Calculations on a gain peak (mostly the symmetric C-H stretch of CH3 bonded to C) in the infrared difference spectrum (after less before, reacting groups only, field normal to the surface, 20 cm-1 line width) of the step O-H* + Si(nPr)Cl3 → O-Si(nPr)Cl2* + HCl on SiO2 (amorphous, surface OH: 4.1 nm⁻²) (cell area 1.5 nm²) with r2SCAN+rVV10 (remark: not checked against measurements; one small patch, and a learned potential made the glass; the product may have lower forms) yield a per-cell gain in infrared absorption intensity, given as that of one equally tall line of 6.3 km/mol.
With r2SCAN+rVV10, we obtain for a gain peak (mostly the umbrella of CH3 bonded to N) in the infrared difference spectrum (after less before, reacting groups only, field normal to the surface, 20 cm-1 line width) of the step SiMe3(NMe2) → SiMe3* + NMe2* on clean Si(100)-p(2×2) with buckled dimers (cell area 1.2 nm²) (remark: not checked against measurements; this method's intensities are noisy on Si and Ge, and weak ones by twofold or more; the product may have lower forms) a per-cell gain in infrared absorption intensity, given as that of one equally tall line of 5.7 km/mol.
Calculations on a gain peak (mostly the rock of CH3 bonded to N; the lower in wavenumber of 2 such) in the infrared difference spectrum (after less before, reacting groups only, field normal to the surface, 20 cm-1 line width) of the step N-H* + SiMe2(NMe2)2 → N-SiMe(NMe2)2* + CH4 on β-Si3N4(0001) with NH2 and NH coverages of 6.0 and 6.0 nm⁻² (cell area 1.5 nm²) with r2SCAN+rVV10 (remark: not checked against measurements; the product may have lower forms) yield a per-cell gain in infrared absorption intensity, given as that of one equally tall line of 6.6 km/mol.
With r2SCAN+rVV10, we obtain for a gain peak (mostly the C-H stretch of CH3 bonded to N; the higher in wavenumber of 2 such) in the infrared difference spectrum (after less before, reacting groups only, field normal to the surface, 20 cm-1 line width) of the step SiMe3(NMe2) → SiMe3* + NMe2* on bare (-111) surface of monoclinic HfO2 (cell area 1.3 nm²) (remark: not checked against measurements; the product may have lower forms) a per-cell gain in infrared absorption intensity, given as that of one equally tall line of 33 km/mol.
With r2SCAN+rVV10, we obtain for a gain peak (mostly the O-H stretch of weakly hydrogen-bonded OH bonded to two Al) in the infrared difference spectrum (after less before, reacting groups only, field normal to the surface, 20 cm-1 line width) of the step O-H* + SiCl4 → O-SiCl3* + HCl on OH-terminated α-Al2O3(0001) with 15.3 bridging OH nm⁻² (cell area 1.4 nm²) (remark: not checked against measurements; the product may have lower forms) a per-cell gain in infrared absorption intensity, given as that of one equally tall line of 90 km/mol.
Calculations on a gain peak (mostly the antisymmetric C-H stretch of CH3 bonded to N; the lower in wavenumber of 2 such) in the infrared difference spectrum (after less before, reacting groups only, field normal to the surface, 20 cm-1 line width) of the step Si-H* + Hf(NMe2)4 → Si-Hf(NMe2)3* + HNMe2 on Si0.5Ge0.5(100)-(2×1) at 1 ML H coverage (one H on each dimer atom) (cell area 1.2 nm²) with r2SCAN+rVV10 (remark: not checked against measurements; this method's intensities are noisy on Si and Ge, and weak ones by twofold or more; one random arrangement of the alloy; the product may have lower forms) yield a per-cell gain in infrared absorption intensity, given as that of one equally tall line of 100 km/mol.